{"formula": "Y2Ir2In", "sg": "Immm", "case": "-3% biaxial strain in the (100) plane", "xc": "r2SCAN meta-GGA", "longest Ir–X distance (X = first-shell neighbor) [Å]": 3.178, "lattice strain perpendicular to the (100) planes [%]": 3.066}
{"formula": "orthorhombic Ir₂In₂B", "sg": "Immm, no. 71", "case": "external pressure of 1.5 GPa", "xc": "r2SCAN meta-GGA", "longest Ir–X distance (X = first-shell neighbor) [Å]": 2.118, "volume change [%]": -0.910}
{"formula": "orthorhombic MgIr₃", "sg": "Imm2, no. 44", "case": "external pressure of 12 GPa", "xc": "r2SCAN meta-GGA", "longest Ir–X distance (X = first-shell neighbor) [Å]": 2.767, "volume change [%]": -3.958}
{"formula": "arsenopyrite-type iridium dinitride", "case": "-2.4% [010] uniaxial strain", "xc": "HSE06 hybrid DFT", "longest Ir–X distance (X = first-shell neighbor) [Å]": 2.075, "average transverse strain [%]": 0.318}